First-principles data

- pair of neutral P and Ga atoms in vacuum, lowest state found, positive when the dipole vector (− to +) points toward Ga: scalar-relativistic r²SCAN dipole moment (1.1 Å apart) 0.80 D, dipole moment (1.2 Å apart) 1.11 D, dipole moment (1.3 Å apart) 1.44 D, dipole moment (1.4 Å apart) 1.77 D, dipole moment (1.5 Å apart) 2.06 D, dipole moment (1.6 Å apart) 2.32 D
- gaseous TiHI3: ωB97X-D3(BJ) dipole moment 0.35 D
- an isolated pair of neutral Ru and Pd atoms, lowest electronic state found, positive if the Pd end is positive: scalar-relativistic r²SCAN dipole moment (0.35 Å apart) -1.41 D, dipole moment (0.4 Å apart) -0.98 D, dipole moment (0.45 Å apart) -1.10 D, dipole moment (0.5 Å apart) -1.26 D, dipole moment (0.6 Å apart) -1.20 D, dipole moment (0.7 Å apart) -2.00 D
- gaseous SrF2: PBE0-D3(BJ) dipole moment 5.97 D, HOMO energy -8.50 eV, computed HOMO-LUMO gap 6.86 eV, zero-point energy 6.3 kJ/mol, standard entropy at 298 K 286 J/(mol K), harmonic wavenumber of the strongest infrared band 479 cm-1
- an isolated pair of neutral Be and Ta atoms, lowest electronic state found, positive if the Ta end is positive: scalar-relativistic r²SCAN dipole moment (0.45 Å apart) 1.09 D, dipole moment (0.5 Å apart) 1.29 D, dipole moment (0.6 Å apart) 1.84 D, dipole moment (0.7 Å apart) 2.38 D, dipole moment (0.8 Å apart) 2.79 D, dipole moment (0.9 Å apart) 3.03 D
- gaseous MoO(SiCl2F)F3: ωB97X-D3(BJ) dipole moment 0.53 D
- gaseous Ti(C5Me5)(OMe)3: PBE0-D3(BJ) dipole moment 1.41 D, HOMO energy -6.17 eV, computed HOMO-LUMO gap 5.64 eV, zero-point energy 913.7 kJ/mol, standard entropy at 298 K 678 J/(mol K), harmonic wavenumber of the strongest infrared band 2993 cm-1
- gaseous Co(EtCp)H, name: (ethylcyclopentadienyl)hydridocobalt: ωB97M-V without VV10//ωB97X-D3(BJ) dipole moment 1.70 D